Simulation summary

At the HSEsol level, SrTaH₇ (P2₁/m, No. 11) (P = 9 GPa) shows a calculated E_g (direct) of 2.037 eV.

At the DFT (r2SCAN) level, Co₂RuNi₂Al₅ (P4mm, No. 99) (uniaxially strained by -4.5% along [001], zero transverse strain) shows an electronic density of states near the Fermi level (within about 0.2 eV) of 0.316 states/eV per atom, a spin polarisation in the vicinity of the Fermi level of 13.70 % and a maximum atom-resolved spin moment of 0.618 μB.

At the MACE-MPA-0 (machine-learned potential) level, Ba₄Co (Fdd2, No. 43) shows a formation enthalpy of 0.20 eV/atom.

According to HSE06+D3(BJ), Zr₃Se₄Te₂ (C2/m, No. 12) has a calculated energy band gap of 0.35 eV.

According to DFT (PBEsol), Ti2SiCrC4 (P3m1) has a bulk modulus B_0 of 185 GPa.

According to DFT (r2SCAN), Eu₂MgZnAl₆ (C222, No. 21) (biaxially strained by +3% in the (100) plane) has a spin polarisation in the vicinity of the Fermi level of 51.13 %, a maximum atom-resolved spin moment of 6.914 μB, a total energy per atom referenced to zero strain of 15.34 meV per atom and a mean biaxial stress (tension positive) of 3.647 GPa.

According to AM05+SOC, CrRh₂S₄ (Fd-3m, No. 227) has a net magnetization of 0.00 μB/atom.

According to DFT (r2SCAN), BaCaZnSe3 (P1) (P1 order with 67% unlike pairs) has a crystallographic density D_x of 4.609 g/cm³, a mean nearest-neighbor separation of 2.673 Å, a cell parameter a of 7.191 Å, a cell length b of 8.446 Å and a lattice parameter c of 12.61 Å.

According to DFT (PBEsol), V₅MnFe₄ (P4/mmm, No. 123) (biaxially strained by -1.5% in the (001) plane) has an electronic density of states near the Fermi level (within about 0.2 eV) of 1.157 states/eV per atom, a spin polarisation in the vicinity of the Fermi level of 54.58 %, a maximum atom-resolved spin moment of 0.912 μB, a total energy per atom referenced to zero strain of 4.389 meV per atom and a mean biaxial stress (tension positive) of -3.943 GPa.

At the DFT (PBEsol) level, Nb₃Co₃Cu₄ (P3m1, No. 156) shows a formation enthalpy of 0.26 eV/atom.

At the DFT (r2SCAN) level, Ta₄SnC₂Te (P-6m2, No. 187) shows a mean atomic volume of 16.1 Å^3/atom.

At the DFT (PBEsol) level, BaAg2PbSSe3 (Cm) shows an electronic density of states near the Fermi level (within about 0.2 eV) of 0.542 states/eV per atom.